Calculations on the (10-10) facet of ordered Ba0.5Sr0.5 in P-3m1, no. 164 (t_film = 7.4 Å) with DFT-LDA (remark: doubtful) yield an electronic DOS in a window of about ±0.2 eV centered on the Fermi energy of 2.046 states/eV per atom.

With HSE06 hybrid DFT, we obtain for the (010) facet of ordered Mg0.5Cd0.5S in Pna2_1, no. 33 (t_film = 8.1 Å) an average nearest-neighbor distance of 2.415 Å, a geometric slab thickness excluding atomic radii of 6.482 Å and a smallest interatomic separation of 2.358 Å.

With GGA-PBEsol, we obtain for Bi1 Sb3 Se6 in P2_1/m, no. 11 (remark: doubtful: the gap is so narrow that the bands may be inverted) a hole effective mass mh* harmonically averaged over directions of 0.499 m0.

With r2SCAN meta-GGA, we obtain for Si-site Ga in C4 Si1 Ta1 Zr2 in P3m1, no. 156 (substitution level 1/4) a substitution energy E_sub of -0.02 eV.

With r2SCAN+D3(BJ)+SOC, we obtain for LuLi4Ag in P6/mmm (remark: doubtful: it includes the strain energy of another functional's geometry) a mixing energy relative to LuAg5 and LuLi5 in the C2/m structure of -50.49 meV per atom.

With r2SCAN50, we obtain for Pb8S3SeTe4 in R-3m a theoretical maximum gap around the Fermi energy of 2.745 eV and a theoretical HOMO-LUMO gap of 2.745 eV.

With HSE12, we obtain for Bi2 S6 Sr1 in P-31m, no. 162 a theoretical bandgap of 1.00 eV.

With HSEsol, we obtain for a neutral Hf vacancy in ordered Hf0.5Zr0.5PdCuAl in P-4m2, no. 115 (simulation box of 32 atoms) an electronic DOS in a window of about ±0.4 eV centered on the Fermi energy of 0.366 states/eV per atom.